formula; symmetry; system; method; remark; heat of formation [eV atom⁻¹]; experiment
Mg4TlAg3; Im-3m; -; DFT (PBEsol); -; -0.18; -
WNi; Pm-3m, no. 221; -; revPBE; -; 0.35; -
TiAgMoAl5; P4/mmm; -; DFT (PBEsol); -; -0.24; -
TaWCu2; Fm-3m, no. 225; -; DFT (LDA); doubtful: it includes the strain energy of another functional's geometry; 0.39; -
TiMo2Pt; P4_2/mmc, no. 131; -; r2SCAN+SOC; doubtful: it includes the strain energy of another functional's geometry; -0.34; -
zinc oxide; -; -; DFT (PBEsol); -; -1.49; formation enthalpy = -348.28 kJ/mol (zincite, 298 K)
InPd2Sb; P-6m2; -; DFT (PBEsol); -; -0.46; -
Au3Cu; Pm-3m, no. 221; -; DFT (PBE); -; -0.03; Au3Cu (phase not stated): formation enthalpy = -16.1 kJ/mol, or -0.0417 eV/atom (298 K)
MoVC2; R-3m, no. 166; -; SCAN; doubtful: it includes the strain energy of another functional's geometry; -0.19; -
HfWVC2; R3m, no. 160; -; SevenNet-0 (machine-learned potential); -; -0.48; -
WTaCSi; P3m1, no. 156; -; DFT (r2SCAN); -; -0.15; -
Hf2TiNbN4; I-4m2, no. 119; -; DFT (r2SCAN); -; -1.70; -
HfVNbN3; I4mm, no. 107; -; DFT (PBEsol); -; -1.37; -
HfSnS4; I-4, no. 82; -; DFT (PBE); doubtful: it relaxed to a cell whose proportions differ from the given one's by over 8%; -0.78; -
BaAg2S2; P-3m1; -; DFT (PBEsol); -; -0.90; -
galena (lead sulfide); -; NaCl-type starting structure; DFT (PBEsol); -; -0.57; formation enthalpy = -100 kJ/mol, or -0.518 eV/atom (298 K)
Ta4As3P; C2, no. 5; -; PET-OMAD-S (machine-learned potential); -; -0.70; -
TiB; Pnma; -; DFT (PBEsol); -; -0.89; formation enthalpy = -160.25 kJ/mol (298 K)
YScGaN3; P3m1, no. 156; -; rVV10; doubtful: it includes the strain energy of another functional's geometry; -1.21; -
HfRuPtSi2; I-4m2, no. 119; -; DFT (PBEsol); -; -0.83; -
Lu2VPO8; I-4m2, no. 119; -; DFT (PBEsol); -; -3.08; -
yttrium hexaboride; Pm-3m, no. 221; -; DFT (LDA); -; -0.41; -
KSnP; P6_3mc, no. 186; -; rSCAN; doubtful: it includes the strain energy of another functional's geometry; -0.44; -
K4BeSb2; R-3m; -; SCAN; doubtful: it includes the strain energy of another functional's geometry; -0.44; -
aluminum nitride; -; -; DFT (PBEsol); -; -1.50; formation enthalpy = -318 kJ/mol (hexagonal, 298 K)
ZrTiC2; P4/nmm; 2 + 2 superlattice; PET-OMat-S (machine-learned potential); -; -0.82; -
Al3NP2; P3m1, no. 156; -; DFT (r2SCAN); -; -0.73; -
BaCu2Se2; I4/mmm; -; DFT (PBEsol); -; -0.88; -
L21 TiCu2In; -; -; DFT (LDA); -; -0.17; -
GaInBP3; P3m1, no. 156; -; DFT (PBE); -; -0.03; -
RhPtNiAl3; P4mm, no. 99; -; DFT (PBEsol); -; -0.89; -
Hf2VCN2; P3m1, no. 156; -; DFT (r2SCAN); -; -1.42; -